Task: estimate the DD-r2SCAN result for an arsenic dopant on an oxygen site (As_O) in monoclinic HfO2 (O sublattice position coordinated by 3 Hf atoms, mean separation 2.08 Å, total spin magnetization 0 μB (charge state +1), 1 μB (charge state 0)) (remark: it has rearranged away from the named sites; a lower electronic state was found; one charge is never the lowest (negative U); such barriers missed their lab check, and real ones can be far lower).
Answer: Marcus barrier for electron capture in charge state +1 0.08 eV

Q: What does DD-r2SCAN give for carbon in an interstitial position (C_i) in β-Si3N4 (overall spin moment 1 μB when the defect charge is -1, 0 μB when it is -2, metastable arrangement when it is -1) (remark: other motions may carry the capture; such barriers missed their lab check, and real ones can be far lower)?
A: The Marcus barrier for electron capture in charge state -1 is 0.58 eV.

Q: What does HISS give for oxygen in an interstitial position (O_i) in alpha-GaN (total magnetization (μB): 1 for q = +1, 0 for q = 0) (remark: the same atoms are lower as another defect; such barriers missed their lab check, and real ones can be far lower)?
A: The Eb (Marcus), hole capture, q = 0 is 0.03 eV.

Q: What does r2SCAN meta-GGA give for a phosphorus dopant on an oxygen site (P_O) in low quartz (SiO2) (overall spin moment 1 μB when the defect charge is +2, 2 μB when it is +1, metastable arrangement when it is +2) (remark: it has rearranged away from the named sites; the spin is unsure; a lower electronic state was found; one vibration describes it poorly; from an extrapolated curve; such barriers missed their lab check, and real ones can be far lower)?
A: The Marcus barrier for electron capture in charge state +2 is 1.23 eV and the Eb (Marcus), hole capture, q = +1 is 0.34 eV.

Q: What does HISS give for a complex of an oxygen-site vacancy and a zinc-site vacancy (V_O–V_Zn) in ZnGaInO4 (space group P2/m, monoclinic) (cation-ordered model, O sublattice site surrounded by 2 Ga + 2 Zn at 1.99 Å on average, spin moment 0 μB at charge +2 and 1 μB at charge +1, higher-energy local minimum at charge +2) (remark: may be a broken-symmetry spin state; one charge is never the lowest (negative U); such barriers missed their lab check, and real ones can be far lower)?
A: The Marcus barrier for electron capture in charge state +2 is 0.57 eV and the Eb (Marcus), hole capture, q = +1 is 0.05 eV.

Task: estimate the HSE06 hybrid DFT result for Cu on Hf's site in HfZrO4 (space group Pc) (net spin 3 μB at charge +2 and 4 μB at charge +1, in a metastable form at charge +2) (remark: the same atoms are lower as another defect; may be a broken-symmetry spin state; one charge is never the lowest (negative U); the spin is unsure; the host also self-traps holes; from an extrapolated curve; such barriers missed their lab check, and real ones can be far lower).
Answer: Eb (Marcus), hole capture, q = +1 0.09 eV

Q: What does DD-r2SCAN give for a complex of selenium on a lattice site and selenium on a lattice site (Se_Si–Se_Si) in diamond cubic Si (space group Fd-3m, cubic) (total magnetization (μB): 0 for q = +2, 1 for q = +1) (remark: such barriers missed their lab check, and real ones can be far lower)?
A: The Marcus barrier for electron capture in charge state +2 is 1.86 eV.

Task: estimate the HSE06 hybrid DFT result for an iridium dopant on a silicon site (Ir_Si) in 4H-SiC (hexagonal Si site, spin moment 1 μB in charge state 0 and 2 μB in charge state -1) (remark: such barriers missed their lab check, and real ones can be far lower).
Answer: Marcus barrier for electron capture in charge state 0 0.25 eV

Q: What does DD-r2SCAN give for a complex of a boron dopant on a silicon site and a germanium-site vacancy (B_Si–V_Ge) in zinc-blende SiGe (ordered compound, not a random alloy, M_tot(q = 0) = 1 μB, M_tot(q = -1) = 0 μB) (remark: the same atoms are lower as another defect; the spin is unsure; a lower electronic state was found; such barriers missed their lab check, and real ones can be far lower)?
A: The Marcus barrier for electron capture in charge state 0 is 0.10 eV and the Eb (Marcus), hole capture, q = -1 is 0.03 eV.

Q: What does DD-r2SCAN give for a cadmium dopant on an aluminum site (Cd_Al) in wurtzite AlN (space group P63mc, hexagonal) (total magnetization (μB): 2 for q = +1, 1 for q = 0) (remark: such barriers missed their lab check, and real ones can be far lower)?
A: The Eb (Marcus), hole capture, q = 0 is 0.03 eV.

Task: estimate the HISS result for a selenium dopant on an oxygen site (Se_O) in α-Al2O3 (space group R-3c, rhombohedral) (total magnetization (μB): 0 for q = +4, 1 for q = +3) (remark: it has rearranged away from the named sites; one charge is never the lowest (negative U); an unsure charge correction; such barriers missed their lab check, and real ones can be far lower).
Answer: Marcus barrier for electron capture in charge state +4 1.19 eV, classical h⁺ capture barrier (CCD curve crossing, q_initial = +3) 0.34 eV and Eb (Marcus), hole capture, q = +3 0.33 eV

Task: estimate the HISS result for a tellurium dopant on an oxygen site (Te_O) in beta-Ga2O3 (O sublattice position coordinated by 3 Ga atoms, mean separation 1.91 Å, total spin magnetization 1 μB (charge state +1), 0 μB (charge state 0)) (remark: one charge is never the lowest (negative U); the host also self-traps holes; such barriers missed their lab check, and real ones can be far lower).
Answer: Eb (Marcus), hole capture, q = 0 0.56 eV

Task: estimate the HSE06 hybrid DFT result for sulfur on a lattice site (S_Ge) in Ge-I (total magnetization (μB): 0 for q = +2, 1 for q = +1) (remark: such barriers missed their lab check, and real ones can be far lower).
Answer: Marcus barrier for electron capture in charge state +2 2.30 eV, classical h⁺ capture barrier (CCD curve crossing, q_initial = +1) 0.60 eV and Eb (Marcus), hole capture, q = +1 0.67 eV

Task: estimate the DD-r2SCAN result for an indium-site vacancy (V_In) in ZB InP (total magnetization (μB): 2 for q = -1, 1 for q = -2) (remark: the same atoms are lower as another defect; the spin is unsure; the carrier changes its orbital on the way; from an extrapolated curve; such barriers missed their lab check, and real ones can be far lower).
Answer: Marcus barrier for electron capture in charge state -1 0.16 eV and Eb (Marcus), hole capture, q = -2 0.14 eV

Task: estimate the DD-r2SCAN result for an aluminum dopant on a lanthanum site (Al_La) in A-La2O3 (total magnetization (μB): 1 for q = +1, 0 for q = 0) (remark: the host also self-traps holes; such barriers missed their lab check, and real ones can be far lower).
Answer: Eb (Marcus), hole capture, q = 0 0.00 eV

Task: estimate the HSE06 hybrid DFT result for a chromium dopant on a gallium site (Cr_Ga) in zinc-blende GaAs (space group F-43m, cubic) (total magnetization (μB): 3 for q = 0, 4 for q = -1) (remark: such barriers missed their lab check, and real ones can be far lower).
Answer: Marcus barrier for electron capture in charge state 0 0.60 eV and Eb (Marcus), hole capture, q = -1 0.38 eV

Q: What does DD-r2SCAN give for Re on Zr's site in monoclinic ZrO2 (space group P21/c) (net spin 2 μB at charge +1 and 3 μB at charge 0) (remark: a lower electronic state was found; the host also self-traps holes; such barriers missed their lab check, and real ones can be far lower)?
A: The Eb (Marcus), hole capture, q = 0 is 0.44 eV.